Computed values

compound & case & theory & remark & reactant adsorption energy (negative if bound) [eV] & net energy change from isolated reactants to isolated products [eV] & energy of the separated products relative to the separated reactants for the best site identified [eV] & relative energy of the adsorbed product state before desorption (separated reactants = 0) [eV] & energy of desorption of the volatile reaction product [eV] \\
\hline
SiO₂(101) (α-cristobalite, 4.9 single silanols/nm²) & reaction Zn-O-H* + ZrCl4 → Zn-O-ZrCl3* + HCl (next cycle's ligand exchange; following O-H* + ZnMe2 → O-ZnMe* + CH4 and then O-ZnMe* + H2O → O-Zn(OH)* + CH4; the grafted Zn is bonded to one O and one OH of the surface), 1.63 nm² cell & RPBE//r2SCAN+rVV10 & not checked against measurements & -0.49 & 0.00 & 0.31 & 0.06 & -0.06 \\